Simulation summary

Calculations on In(Ge) in a sheet of SnGeTe3 (1 in every 6 substituted) with r²SCAN yield a lattice constant a of 7.209 angstrom, a distance between the outermost atomic planes of 4.044 angstrom, an average distance from the impurity site to the 4 nearest atoms of 2.720 angstrom and a ΔA_atom/A_atom of 0.737 %.
Calculations on In(Ni) in rutile NiF2 (1 in every 8 substituted) with r²SCAN (remark: doubtful: the moment doesn't fit the electron count, so bands are partly filled on this k-mesh) yield a net spin magnetic moment per cell of 1.342 Bohr magnetons and a largest single-site spin moment (m_max) of 1.714 Bohr magnetons.
With HSE06, we obtain for a neutral Ca-on-Ru antisite in CaRu2BGe2 (space group P4/mmm) (24-atom cell) an electronic DOS in a window of about ±0.4 eV centered on the Fermi energy of 0.211 states/eV per atom.
Calculations on Mn(Pt) (q = 0) (site 3 of 3) in MnPt5 (space group C2/m) (36-atom supercell) with LDA yield an electronic DOS in a window of about ±0.4 eV centered on the Fermi energy of 1.039 states/eV per atom, a spin polarization near EF of 4.19 %, a net spin magnetic moment per cell of 3.772 Bohr magnetons and a largest single-site spin moment (m_max) of 3.520 Bohr magnetons.
With HSE06, we obtain for Ti8V4Pd3Au (space group Cm) (remark: doubtful: it includes the strain energy of another functional's geometry) a formation energy of -0.30 eV per atom.
Calculations on Sc(Ta) in rock-salt TaC (1 in every 27 substituted) with mBEEF yield a substitutional energy of -1.29 eV.
With r2SCAN+rVV10+SOC, we obtain for Sn(Ge) in beta-SrGeP2O8 (1 in every 4 substituted) (remark: doubtful: it includes the strain energy of another functional's geometry) a substitutional energy of -0.08 eV.
Calculations on NdCuSi (space group P63/mmc) with HSE06 yield a magnetization M of 1.02 μ_B/atom.